At the DFT-PBEsol level, hexagonal ReB2 [P63/mmc] shows a DOS near EF (about ±0.2 eV) of 0.211 states/eV per atom, a ħω_p (directional average) of 6.109 eV, a ħω_p,ab of 4.545 eV, a c-axis Drude plasma frequency of 8.404 eV, a directionally averaged resistivity–mean free path product of 10.86 10⁻¹⁶ Ω m² and a bulk resistivity × MFP, basal plane of 17.32 10⁻¹⁶ Ω m².
According to MACE-MPA-0 (machine-learned potential), ordered Al₀.₂Ga₀.₈As [R3m] has a ΘD (elastic) of 307.2 K.
According to DFT-PBEsol, magnesium tin nitride (MgSnN₂) [P3m1] (pressure: 8 GPa) has a wavenumber of the lowest-lying optical phonon at the Brillouin zone centre (negative if imaginary) of 119.8 cm^-1.
According to GLLB-SC, a sheet of GeSb₂STe₃ (in-plane uniaxial ε = +3%, ⊥ shortest lattice translation, other dimensions kept constant) has a conduction-band effective mass of 0.15 m_e.
At the SevenNet-0+D3(BJ) (machine-learned potential) level, Ti₅SiN₈ [F-43m] shows a wavenumber of the lowest-lying optical phonon at the Brillouin zone centre (negative if imaginary) of 79.66 cm^-1.
According to DFT-PBEsol, In₂GaBi₃ [C222] has an average volume per atom of 28 Å3/atom.
At the PW91 level, ordered Bi₂Se₀.₇₅S₀.₂₅ [P3m1] ([0001] axis strained uniaxially by +2.4%) shows a calculated bandgap of 0.0 eV.
According to DFT-r2SCAN, B3 aluminum monophosphide (ε_biax = +1.5% in the (001) plane) has an average volume per atom of 21 Å3/atom.